First-principles data

crystal	symmetry	functional	elastic constant C33 [GPa]	elastic constant C44 [GPa]	Poisson's ratio (Hill average)	longitudinal speed of sound in a polycrystal [km/s]	transverse speed of sound in a polycrystal [km/s]	elastic Debye temperature [K]
Li2YO6I	R-3	PBEsol	183.5	76.20	0.255	6.481	3.716	543.7
tetragonal YNi$_{2}$Al$_{2}$	No. 139	PBEsol	160.5	55.85	0.349	5.633	2.710	360.7